Simulation summary

Within transition-state theory on rev-vdW-DF2//r2SCAN+rVV10, the etch step (*Si)2SiCl2 + H2O(g) → (*Si)SiCl2(OH) + *SiH (H2O breaking the Si-Si back bond; once the site has reacted with 1 Cl2) on Si(100)-(2×1), with one Cl on each dimer atom (1.18 nm² cell) (remark: r2SCAN+rVV10 missed its lab check on barriers; includes the strain of a crowded layer) is found to have a log10 of the rate of crossing the barrier in s⁻¹ (from the gas at 1 Torr, per free site, 25 °C) of -1.1, a log10 of the rate of crossing the barrier in s⁻¹ (from the gas at 1 Torr, per free site, 250 °C) of -0.1, a log10 of the rate of crossing the barrier in s⁻¹ (from the gas at 1 Torr, per free site, 600 °C) of 0.5 and a log10 of the rate constant of crossing the barrier in s⁻¹ (from the adsorbed state, 25 °C) of 4.6.

Within PBEsol (partly with r2SCAN force constants) + T-matrix and Boltzmann transport, Co on Al's site in alpha-Al2O3 (space group R-3c) (neutral, averaged over directions) (remark: the same calculation in r2SCAN missed its lab check) is found to have a lattice thermal conductivity at 300 K (1e17 defects/cm³) of 36.5 W/(m K), a lattice thermal conductivity at 300 K (1e18 defects/cm³) of 36.4 W/(m K), a lattice thermal conductivity at 300 K (1e19 defects/cm³) of 36.2 W/(m K), a lattice thermal conductivity at 300 K (1e20 defects/cm³) of 33.9 W/(m K) and a lattice thermal conductivity at 300 K (1e21 defects/cm³) of 24.1 W/(m K).

Within ωB97M-V//ωB97X-D3(BJ), the gas-phase dissociation Ta(NtBu)H2⁻ → TaH2 + NtBu⁻ (remark: not checked against measurements; a ground state's spin is unsure) is found to have a dissociation energy at 0 K of 6.91 eV.

The reaction In-O + H2O → In-OH + H-O of one molecule with one In-O bond in amorphous In2O3 (at one 2.23 Å bond picked as typical, with the attacked In bonded to 6 O, and the leaving O to 4 In at angles of 101°, 103° and 114° to the bond) was studied in r2SCAN+rVV10 (remark: a learned potential made the glass; other bonds change too; rough, as the saddle's unstable mode wasn't resolved; includes a lasting rearrangement of the glass), where its zero-point correction to the transition-state energy (relative to the free gas and the empty glass) equals 0.11 eV.

Within r2SCAN-D4//PBE0-D3(BJ), the gas-phase reaction Sn(NH2)(NMe2)3 → Sn(NH2)(NMe2)2 + NMe2 (remark: not checked against measurements) is found to have a bond dissociation enthalpy at 298 K of 186.2 kJ/mol.

an adatom of copper on the C2/m-phase CuAl(20-1) surface terminated by both Al and Cu atoms (reconstructed within the 1×1 surface cell to the lowest energy found, bulk cell angle β = 125°) was studied in PBEsol + transition-state theory with r2SCAN vibrations (remark: the same calculation in r2SCAN missed its lab check on pure metals' adatoms; this form of the face wouldn't be stable in equilibrium), where its log10 of the defect's own diffusion coefficient in cm²/s at 300 °C (across [0-10]) equals -12.4, its log10 of the surface mass-transport diffusivity δD in cm³/s at 100 °C (across [0-10], stoichiometric crystal) equals -35.8, its log10 of the surface mass-transport diffusivity δD in cm³/s at 300 °C (across [0-10], stoichiometric crystal) equals -26.1 and its log10 of the surface mass-transport diffusivity δD in cm³/s at 400 °C (across [0-10], stoichiometric crystal) equals -23.4.

the gas-phase dissociative electron attachment e⁻ + CH2FI → CH2I + F⁻ was studied in r2SCAN-D4//ωB97X-D3(BJ) (remark: not checked against measurements), where its thermochemical threshold energy at 0 K equals 1.18 eV.

Within HSE06 on r2SCAN geometries, the intrinsic SF on (111) in zinc selenide (space group F-43m, cubic) (2% biaxial tensile strain in the plane) is found to have a step in an electron's potential energy across the fault (going towards the cation face) of 0.036 eV.

SiI2N(CH3)2(ads) → N(CH3)2(ads) + SiI2(ads) on NbSi2(10-12) with Si termination was studied in harmonic transition-state theory on RPBE//rev-vdW-DF2 (remark: the surface itself rearranges), where its log10 of the backward rate constant in s⁻¹ (300 °C, per site at unit coverages) equals 6.8.

Within r2SCAN+rVV10, SiH3(NEt2) adsorbed on bare cubic TaN(100), distorted (coverage 0.65 per nm², reacted: split into SiC4H11N (on N and Ta) and 2 × H (on Ta), 2 Si-H bonds opened) (remark: this method missed its lab check; the thin slab distorts; the surface is metastable, as it has a lower form; other products may be lower) is found to have a reactive adsorption energy from the gas (negative if exothermic) of -2.38 eV.

Within HSE, Ca on Hf's site in monoclinic HfO2 (space group P21/c) (in its lowest form at each charge) (remark: not checked against measurements) is found to have a relaxation volume (charge -2, Fermi level at the valence band top) of 8.7 Å³, a relaxation volume (charge -2, Fermi level at the conduction band bottom) of 8.6 Å³, a slope of the formation energy with tensile biaxial strain in the (001) plane (charge -2, Fermi level at the valence band top) of -222 meV/% and a slope of the formation energy with tensile strain under uniaxial stress along [100] (charge -2, Fermi level at the valence band top) of -127 meV/%.

Within r2SCAN+rVV10, the reaction N-H* + Mo(NMe2)4 → N-Mo(NMe2)3* + HNMe2 (Mo(NMe2)4 = tetrakis(dimethylamido)molybdenum) at a full inhibitor layer of acetic acid (bound by AcOH + NH2* → C2H3O2* + NH3; 4.3 per nm²), less one molecule per cell, on non-crystalline Si3N4 with 4.3 surface NH2 and 4.3 surface NH per square nanometer (1.16 nm² supercell) (remark: one patch of a glass that a learned potential made; the slab has a lower form) is found to have a Bader charge of the reacting H atom at the transition state of 0.49 e and a Bader charge of the reacting Mo atom at the transition state of 1.98 e.

Within r2SCAN+rVV10//PBE0-D3(BJ), the gas-phase reaction Co(CO)4 → Co(CO)3 + CO (remark: the same calculation in ωB97M-V missed its lab check) is found to have a reaction enthalpy at 298 K of 155.6 kJ/mol.

C on Sc's site in ScAl7N8 (space group Cm) (an ordered alloy) was studied in DD-RSH-CAM (remark: this method missed its lab check), where its highest stable charge equals 1 e and its lowest stable charge equals -1 e.

Within r2SCAN ΔSCF, a random atom in a-InGaZnO4 obtained at a quenching rate of 3 K ps⁻¹ (non-defective) (remark: not checked against measurements; a learned potential made the glass) is found to have a core-level In 3d binding-energy shift (relative to its element's mean in the defect-free film, mean over 14 sites) of -0.09 eV, a core-level In 3d binding-energy shift (relative to its element's mean in the defect-free film, lowest of 14 sites) of -0.62 eV, a core-level In 3d binding-energy shift (relative to its element's mean in the defect-free film, highest of 14 sites) of 0.37 eV, a scatter (1σ) of the core-level In 3d binding-energy shift (over 14 sites) of 0.27 eV, a core-level In 3d binding-energy shift (relative to its element's mean in the defect-free film, mean over the 7 sites where it's bonded to 5 O) of 0.02 eV and a core-level In 3d binding-energy shift (relative to its element's mean in the defect-free film, mean over the 7 sites where it's bonded to 6 O) of -0.20 eV.

Within rev-vdW-DF2//r2SCAN+rVV10, the reaction Ru(PhEt)(Et-chd) → Ru(PhEt)* + Et-chd* (Ru(PhEt)(Et-chd) = (1-ethyl-1,4-cyclohexadiene)(ethylbenzene)ruthenium) at a full inhibitor layer of butanal (bound by butanal → C4H7O* + ½ H2; 5.6 per nm²) on bare TiN(100) surface (1.78 nm² supercell) (remark: not checked against measurements; from a constrained structure, not a true saddle; its electronic state is in doubt) is found to have a transition-state energy (relative to the separated reactants) of 5.40 eV, an activation barrier (from the adsorbed state) of 5.95 eV and a shift of the transition-state energy by the inhibitor (inhibited less uninhibited surface, each at its best site) of 5.01 eV.

Within r2SCAN with semicore states, an O atom (bonded to 1 In and 3 Zn at 1.92 to 2.19 Å) (the lower in coupling of 2 such) in amorphous mixed oxide of indium, gallium and zinc in the atomic proportions 1:1:4 (pristine structure from quench run 3) (remark: such values missed their lab check; a learned potential made the glass) is found to have a quadrupole coupling C_Q of ¹⁷O of 3.09 MHz.

Within HSE06 (partly with r2SCAN force constants) + T-matrix and Boltzmann transport, Si on Ge's site in rutile GeO2 (space group P42/mnm) (neutral, 1e20 defects/cm³) (remark: the same calculation in r2SCAN missed its lab check) is found to have a mean phonon-defect scattering rate from the force-constant change alone (1.5 THz) of 0.033 ns⁻¹, a mean phonon-defect scattering rate from the force-constant change alone (2 THz) of 0.084 ns⁻¹, a mean phonon-defect scattering rate from the force-constant change alone (3 THz) of 0.33 ns⁻¹, a mean phonon-defect scattering rate from the force-constant change alone (4 THz) of 1.3 ns⁻¹, a mean phonon-defect scattering rate from the force-constant change alone (6 THz) of 19 ns⁻¹ and a mean phonon-defect scattering rate from the force-constant change alone (8 THz) of 22 ns⁻¹.

the reaction Mo((CH3)3CN)2Cl2(g) + 2 SiH(CH3)3(g) → Mo(s) + 2 SiCl(CH3)3(g) + 2 CH3C(CH2)CH3(g) + 2 H2(g) + N2(g) was studied in rev-vdW-DF2 (remark: this method missed its lab check, putting depositions too far uphill), where its electronic reaction energy equals 0.89 eV, its reaction free energy with each gas at 1 bar (200 °C) equals -2.24 eV, its reaction free energy with each gas at 1 bar (300 °C) equals -2.80 eV and its reaction free energy with each gas at 1 bar (400 °C) equals -3.36 eV.

Within r²SCAN, Ni5Sb2 (space group C2/m, monoclinic) (crystal structure from r²SCAN, cell edges b, c, a in order of increasing length) is found to have a mean Fermi velocity of 3.78 ×10⁵ m/s.

The reaction BuPO3H2 → O2P(OH)Bu* + H* (by O-H scission, opening one of the surface's Si-O bonds; BuPO3H2 = butylphosphonic acid) on methyl-functionalized amorphous SiO2 (model of SiOCH) with 2.8 Si-CH3/nm² and 1.4 OH/nm² (1.45 nm² supercell) was studied in r2SCAN+rVV10 (remark: this method missed its lab check on barriers; a lower path may exist; one patch of a glass that a learned potential made; the slab may have a lower form), where its activation barrier (from the adsorbed state) equals 1.63 eV and its transition-state energy (relative to the separated reactants) equals 0.34 eV.

The reaction PH3(g) → PH2* + H* (dissociative adsorption) at the two atoms of one dimer (bare Si and bare Si) on clean silicon (001) 2×1 surface with one arsenic atom in the nearest like top-layer site not bonded to the site (2.36 nm² surface cell) was studied in transition-state theory on r2SCAN+rVV10 (remark: this method missed its lab check on barriers; the adsorbed state is at another site), where its log10 of the rate constant of crossing the barrier in s⁻¹ (from the adsorbed state, 400 °C) equals 7.3, its log10 of the rate constant of crossing the barrier in s⁻¹ (from the adsorbed state, 600 °C) equals 8.5, its log10 of the rate constant of crossing the barrier in s⁻¹ (from the adsorbed state, 800 °C) equals 9.3 and its log10 of the rate constant of crossing the barrier in s⁻¹ (from the adsorbed state, 1000 °C) equals 9.8.

Within rev-vdW-DF2//r2SCAN+rVV10, the reaction Mo(CO)6 → Mo(CO)5* + CO* at a full inhibitor layer of N,N-dimethylaniline (bound by PhNMe2 → C8H10N* + ½ H2; 2.0 per nm²), less one molecule per cell, on clean (110) facet of W (1.48 nm² supercell) (remark: not checked against measurements; from a constrained structure, not a true saddle; other bonds change too) is found to have a transition-state energy (relative to the separated reactants) of -4.71 eV and a shift of the transition-state energy by the inhibitor (inhibited less uninhibited surface, each at its best site) of 0.14 eV.

TiF2 adsorbed on Al-terminated γ-TiAl(110) was studied in RPBE//rev-vdW-DF2 (remark: the same calculation in rev-vdW-DF2 missed its lab check; may include the slab's own magnetism), where its formation energy (against Ti(s), HF(g) and H2(g)) equals -3.56 eV.

Cl substituting for Al at the Σ5 (210)[001] symmetric tilt grain boundary in CsCl-type NiAl (one solute atom per 0.73 nm²) was studied in GGA-PBEsol (remark: not checked against measurements; a lower, rearranged form isn't counted), where its Rice-Wang change in the work of separation per solute atom (negative if embrittling) (solute left where the cleavage finds it) equals -2.84 eV.

Within HSE06 on r2SCAN geometries, an In atom (bonded to 5 O and 1 H; to 6 O without the defect; 2.20 Å from the defect) at interstitial H (charge -1; as H on metal; nearest metals Zn at 1.7 Å, Zn at 1.8 Å, In at 2.2 Å, Zn at 3.3 Å and Zn at 3.3 Å) in amorphous oxide of In and Zn in the atomic ratio 1:1 (remark: such values missed their lab check, which had only other elements; a learned potential made the glass; usually not the lowest form at this charge; includes a lasting rearrangement of the glass) is found to have a quadrupole coupling C_Q of ¹¹⁵In of 63 MHz.

cyclo[CCH(O)CH2CH2CCHCH2CH]* → cyclo[CCH(O)CH2CH2CCHCHCH]* + H* on Rh(111) was studied in RPBE//rev-vdW-DF2, where its activation barrier from the adsorbed reactant equals 0.60 eV.

CH3C(C)C_ads on ruthenium (0001) was studied in rev-vdW-DF2, where its shortest bond from adsorbate C to surface Ru equals 2.00 Å, its longest C-C bond length within the adsorbate equals 1.50 Å and its C-H bond length within the adsorbate equals 1.10 Å.

HF-mediated Si–N bond cleavage in the Si(NHSiH3)2(NH2)-NH2 cluster model of SiN_x in water (associative attack at 1 molar etchant, with 3 more water molecules included explicitly) was studied in PBE0-D3(BJ)/SMD//B3LYP-D4 (remark: this method missed its lab check; ωB97M-V's Si-N barriers are far below those from measured etch rates), where its Gibbs energy barrier at 25 °C (largest rise from the reactants or any minimum reached first) equals 25.9 kJ/mol and its log10 of the Eyring rate per bond in s⁻¹ (25 °C, 1 mol/L of etchant) equals 8.3.

the surface reaction CH3N* → CH3* + N* on the Si-terminated MnP-type RhSi(011) surface (axes b < a < c) was studied in rev-vdW-DF2, where its C-N distance in the transition state (breaking bond) equals 2.04 Å, its magnitude of the transition state's imaginary frequency (rigid slab) equals 456 cm-1, its net Bader charge on the adsorbate in the transition state equals -1.16 e and its zero-point correction to the forward barrier equals -0.08 eV.

Within ωB97M-V/SMD//B3LYP-D4 with no outer waters, the neutral complex [Sn(HO2)(OH)3(H2O)2] in water (octahedral, singlet, ligand bound by 1 O, protonated at O; ligand, in any protonation state: peroxide) is found to have a HOMO energy of -10.111 eV, a LUMO energy (may be a diffuse state) of 0.241 eV, a continuum solvation energy of -176.2 kJ/mol and a dipole moment of 11.51 D.

the gas-phase dissociative electron attachment e⁻ + SnMe3(O2CH) → SnMe2(O2CH) + CH3⁻ was studied in ωB97M-V//ωB97X-D3(BJ) (remark: not checked against measurements), where its thermochemical threshold energy at 0 K equals 2.94 eV.